Compound  System  Theory  Remark  Result
the aqueous cleavage of the Si-O bond of Si(OH)2F-OSiH3 (a cluster model of SiO2) by H3PO4  3 further explicit waters, etchant at 1 mol/L, associative path  r²SCAN-D4/SMD//B3LYP-D4  this method missed its lab check  free energy of the pre-reaction complex with respect to the isolated reactants at 25 °C 6.0 kJ mol⁻¹; Gibbs energy of activation Δ‡G for TS1 measured from the isolated reactants (formation of the Si-O bond, 25 °C) 32.8 kJ mol⁻¹; ΔG of the adduct intermediate with respect to the separate reactants at 25 °C 23.3 kJ mol⁻¹; relative Gibbs energy of TS2 (Si-O cleavage and H transfer, 25 °C, separated reactants = 0) 61.5 kJ mol⁻¹; ΔG of the product complex vs. separated reactants (25 °C) 13.7 kJ mol⁻¹
the aqueous cleavage of the Ti-O bond of Ti(OH)2F-OTi(OH)3 (a cluster model of TiO2) by HF2⁻  3 further explicit waters, etchant at 1 mol/L, a path on which the metal first binds the new group  r²SCAN-D4/SMD//B3LYP-D4  this method missed its lab check; includes the metal's uptake of water; the metal may hold too few waters; forms with a further bridge, which can be much lower, were left out  free energy of the pre-reaction complex with respect to the isolated reactants at 25 °C -12.3 kJ mol⁻¹; Gibbs free energy difference ΔG at 25 °C of transition state 1 (Ti-F formation accompanied by H transfer) with respect to the sum of the isolated reactants 2.0 kJ mol⁻¹; ΔG of the first intermediate (bond unbroken, new non-aqua ligand on the metal) vs. separated reactants at 25 °C -50.4 kJ mol⁻¹; Gibbs free energy of TS2 (Ti–F bond formation) relative to the separated reactants at 25 °C -27.1 kJ mol⁻¹; ΔG(IM2) relative to isolated reactants (bond unbroken, new metal-bound group other than H₂O, T = 25 °C) -75.3 kJ mol⁻¹; Gibbs free energy of TS3 (Ti-O bond cleavage) relative to the separated reactants at 25 °C -20.1 kJ mol⁻¹
aqueous-phase Si–O bond scission in the SiO₂ cluster model Si(OSiH₃)₂(OH)-OSiH₃ by HF in the presence of acetic acid  reactants plus 3 explicit H2O, preformed etchant complex conc. 1 M, associative mechanism  LC-ωPBE-D3(BJ)/SMD//B3LYP-D4  this method missed its lab check  free energy of the pre-reaction complex with respect to the isolated reactants at 25 °C 18.4 kJ mol⁻¹; Gibbs free energy difference ΔG at 25 °C of transition state 1 (Si-F formation accompanied by H transfer) with respect to the sum of the isolated reactants 55.3 kJ mol⁻¹; G_rel of the 1st intermediate (adduct, T = 25 °C, referenced to separated reactants) 42.3 kJ mol⁻¹; ΔG(IM2) relative to isolated reactants (adduct, T = 25 °C) 47.5 kJ mol⁻¹; ΔG of the product complex vs. separated reactants (25 °C) 21.0 kJ mol⁻¹
aqueous cleavage of the Si-O bond of Si((CH2)3NH2)(OH)2-OSiH3 (a cluster model of a low-k film or a silane's monolayer) by HF with H3O⁺  reactants plus 3 explicit H2O, preformed etchant complex conc. 1 M, associative mechanism  LC-ωPBE-D3(BJ)/SMD//B3LYP-D4  this method missed its lab check  free energy of the pre-reaction complex with respect to the isolated reactants at 25 °C -41.8 kJ mol⁻¹; Gibbs energy of activation Δ‡G for TS1 measured from the isolated reactants (formation of the Si-F bond, 25 °C) 4.3 kJ mol⁻¹; G_rel of the 1st intermediate (adduct, T = 25 °C, referenced to separated reactants) -5.6 kJ mol⁻¹; ΔG(IM2) relative to isolated reactants (adduct, T = 25 °C) -18.7 kJ mol⁻¹; Gibbs free energy of TS3 (Si-O bond cleavage) relative to the separated reactants at 25 °C -11.8 kJ mol⁻¹; ΔG of the product complex vs. separated reactants (25 °C) -42.1 kJ mol⁻¹
aqueous cleavage of the Si-O bond of SiH(SiH3)2-OH (a cluster model of silicon) by F⁻  with 3 extra explicit water molecules and 1 M etchant, via an associative route  r²SCAN-D4/SMD//B3LYP-D4  this method missed its lab check  free energy of the pre-reaction complex with respect to the isolated reactants at 25 °C 15.3 kJ mol⁻¹; Gibbs energy of activation Δ‡G for TS1 measured from the isolated reactants (formation of the Si-F bond, 25 °C) 43.5 kJ mol⁻¹; ΔG of the adduct intermediate with respect to the separate reactants at 25 °C 35.0 kJ mol⁻¹; Gibbs energy change from the separated reactants to transition state 2 (Si–O bond scission accompanied by 2 hydrogen transfers) at 25 °C 75.9 kJ mol⁻¹; ΔG of the product complex vs. separated reactants (25 °C) 33.9 kJ mol⁻¹
SiF₃–OSi(OSiH₃)₃ + H₃O⁺(aq) (Si–O acid hydrolysis, SiO₂ cluster model)  with 3 extra explicit water molecules and 1 M etchant, via an associative route  r²SCAN-D4/SMD//B3LYP-D4  this method missed its lab check; probably too high, as the hydronium must stay beside the bond  free energy of the pre-reaction complex with respect to the isolated reactants at 25 °C 36.2 kJ mol⁻¹; Gibbs energy of activation Δ‡G for TS1 measured from the isolated reactants (formation of the Si-O bond, 25 °C) 54.3 kJ mol⁻¹; G_rel of the 1st intermediate (adduct, T = 25 °C, referenced to separated reactants) 44.6 kJ mol⁻¹; ΔG(IM2) relative to isolated reactants (adduct, T = 25 °C) 51.3 kJ mol⁻¹; free energy of the third activated complex (H transfer) relative to the sum of the individual reactant free energies at 25 °C 53.1 kJ mol⁻¹; relative Gibbs energy of intermediate 3 (adduct, 25 °C, separated reactants = 0) 49.0 kJ mol⁻¹
the aqueous cleavage of the Si-N bond of Si(CH3)(OH)2-NHSiH3 (a cluster model of SiCN) by F⁻  3 further explicit waters, etchant at 1 mol/L, associative path  ωB97M-V/C-PCM//B3LYP-D4  this method missed its lab check  free energy of the pre-reaction complex with respect to the isolated reactants at 25 °C 18.4 kJ mol⁻¹; Gibbs energy of activation Δ‡G for TS1 measured from the isolated reactants (formation of the Si-F bond, 25 °C) 58.8 kJ mol⁻¹; G_rel of the 1st intermediate (adduct, T = 25 °C, referenced to separated reactants) 43.3 kJ mol⁻¹; TS2 free energy referenced to the free reactants (H-transfer step, T = 25 °C) 75.6 kJ mol⁻¹; ΔG(IM2) relative to isolated reactants (adduct, T = 25 °C) 65.4 kJ mol⁻¹; ΔG of the product complex vs. separated reactants (25 °C) -0.9 kJ mol⁻¹
aqueous SiH(GeH₃)₂-GeH₃ + HF₂⁻ reaction (Si–Ge cleavage, SiGe cluster model)  with 3 extra explicit water molecules and 1 M etchant, via an associative route  PBE0-D3(BJ)/SMD//B3LYP-D4  this method missed its lab check  free energy of the pre-reaction complex with respect to the isolated reactants at 25 °C 29.3 kJ mol⁻¹; Gibbs activation energy ΔG‡ of TS1 measured from the separate reactants (2 H transfers with formation of the Si-F bond, 25 °C) 76.0 kJ mol⁻¹; G_rel of the 1st intermediate (adduct, T = 25 °C, referenced to separated reactants) 64.8 kJ mol⁻¹; free energy of intermediate 2, with the bond cleaved and a new group on the centre, relative to the isolated reactants at 25 °C 98.3 kJ mol⁻¹; free energy of the third transition state (Si–F bond forming, hydrogen transfer) with respect to the isolated reactants at 25 °C 104.1 kJ mol⁻¹; ΔG(isolated reactants → IM3) at 25 °C (bond broken and new group on the center in IM3) 98.1 kJ mol⁻¹